First-principles data

| formula | symmetry | case | functional | result | expt. |
|---|---|---|---|---|---|
| HfInLiS6Zr | C2/c, monoclinic | - | r2SCAN+rVV10 | formation energy per atom -1.51 eV/atom | - |
| AlGa2S2Se2 | P6_3/mmc, hexagonal | - | HSE06 | calculated smallest direct gap 2.63 eV | - |
| LaAlF6 | R-3m | - | HSEsol | calculated smallest direct gap 8.94 eV; mass density 5.18 g/cm^3; energy relative to the most stable decomposition products 48 meV atom⁻¹ | - |
| ClF4Li | I-4, tetragonal | - | r2SCAN | total magnetic moment per atom 0.00 Bohr magnetons per atom | - |
| AlAsO20Si2Y8 | P1, triclinic | - | r2SCAN | formation energy per atom -3.46 eV/atom | - |
| B36N36Ni | C2/m, monoclinic | - | vdW-DF-cx | total magnetic moment per atom 0.00 Bohr magnetons per atom | - |
| N6Zn | C2, monoclinic | - | HSE06 | mean atomic volume 15.1 Å3/atom | - |
| CsCu2NbSe2S2 | Ama2 | - | r2SCAN+rVV10 | formation energy per atom -0.96 eV/atom | - |
| CuPd(HCO3)(NO3)3 | P2_1, monoclinic | - | r2SCAN+U+rVV10 | largest atomic magnetic moment 0.72 μ_B; volume magnetization μ_0M 0.00 T; lowest energy among non-FM spin configurations, referenced to FM -1 meV per magnetic atom | - |
| La2O5Sn | Pnma, orthorhombic | - | r2SCAN | shear modulus 52 GPa; Young's modulus of elasticity 138 GPa | - |
| F4NaTl | P4/mmm, tetragonal | - | r2SCAN+rVV10 | mass density 6.61 g/cm^3; energy relative to the most stable decomposition products -16 meV atom⁻¹; cohesive energy 3.59 eV/atom | - |
| HgZn3Te4 | Pm | - | r2SCAN+rVV10 | shear modulus 21 GPa; Young's modulus of elasticity 55 GPa | - |
| C6CsNb12O6 | P-31m, trigonal | - | r2SCAN | total magnetic moment per atom 0.00 Bohr magnetons per atom | - |
| Re3B4 | P63/mmc | (10-10) surface | PBEsol | γ_surf 3.65 J/m2 | - |
| Al4Fe3Ni | Pmma, orthorhombic | (1 0 0)-oriented surface | r2SCAN | γ_surf 1.98 J/m2 | - |
| VB2 | R-3m | (10-14) surface | r2SCAN | work function φ 4.36 eV | VB2 (P6/mmm): work function 3.88 eV |